Simulation summary

Within r2SCAN+rVV10, FrLuPo2 [R-3m] is found to have an in-plane (ab) electron effective mass of 0.36 m_0 and an electron mass parallel to the c-axis of 0.40 m_0. Cs2TeS2 [Cmc2_1] was studied in r2SCAN+rVV10, where its effective electron mass in the a direction equals 0.35 m_0, its electron mass parallel to the c-axis equals 0.54 m_0 and its electron effective mass m_e* along the b direction equals 10 m_0. Within r2SCAN+U, VFeMg14O16 [P4/mmm] is found to have an electron mass parallel to the c-axis of 37 m_0. NbHTeS [R3m] was studied in r2SCAN+rVV10, where its in-plane (ab) electron effective mass equals 0.63 m_0 and its electron mass parallel to the c-axis equals 0.55 m_0. CrCo2NaF8 [Cmmm] was studied in r2SCAN+U, where its electron effective mass m_e* along the b direction equals 1.3 m_0 and its effective electron mass in the a direction equals 3.6 m_0. Within DFT-r2SCAN, Sb2O13Se4 [Pc] is found to have an electron effective mass at 9° from the normal to the bc plane of 1.1 m_0, an electron effective mass m_e* along the b direction of 1.5 m_0 and a m_e* (9° from [001]) of 3.0 m_0. Within r2SCAN+rVV10, NaRaPS4 [P21/m] is found to have an electron effective mass m_e* along the b direction of 0.59 m_0, an effective mass m_n* for electrons 19° away from [10−1] of 0.69 m_0 and an effective mass m_n* for electrons 4° away from [101] of 3.5 m_0. Within DFT-r2SCAN, Ag2CaGeS4 [I-42m] is found to have an in-plane (ab) electron effective mass of 0.20 m_0 and an electron mass parallel to the c-axis of 0.45 m_0. Within r2SCAN+rVV10, CuSmBaTeSe2 [Cmcm] is found to have an effective electron mass in the a direction of 0.32 m_0, an electron mass parallel to the c-axis of 0.88 m_0 and an electron effective mass m_e* along the b direction of 1.3 m_0. Within DFT-r2SCAN, K6Si2O7 [P2_1/c] is found to have an electron effective mass at 18° from the normal to the bc plane of 0.48 m_0, a m_e* (18° from [001]) of 0.50 m_0 and an electron effective mass m_e* along the b direction of 0.52 m_0. NpPO4F2 [Pmmn] was studied in r2SCAN+rVV10, where its effective electron mass in the a direction equals 8.9 m_0 and its electron mass parallel to the c-axis equals 43 m_0. Within r2SCAN+rVV10, AgTeS [P1] is found to have a m_e* at 12° from b of 0.13 m_0, an effective mass m_n* for electrons 12° away from [1−11] of 0.46 m_0 and an electron effective mass at 16° from the normal to the bc plane of 0.73 m_0. Within DFT-r2SCAN, BeNa2B2O5 [C2/c] is found to have a [101]-direction electron mass of 0.46 m_0, an effective mass m_n* for electrons 24° away from [10−1] of 0.58 m_0 and an electron effective mass m_e* along the b direction of 0.70 m_0. La2MnCdAs2O2 [P-4m2] was studied in DFT-r2SCAN, where its in-plane (ab) electron effective mass equals 0.44 m_0 and its electron mass parallel to the c-axis equals 9.3 m_0. NaMgBr2Cl [Cmcm] was studied in DFT-r2SCAN, where its effective electron mass in the a direction equals 0.28 m_0, its electron effective mass m_e* along the b direction equals 0.35 m_0 and its electron mass parallel to the c-axis equals 0.36 m_0. NaFe3(SO4)2(OH)6 [C2] was studied in r2SCAN+U, where its electron effective mass at 12° from the normal to the ab plane equals 48 m_0.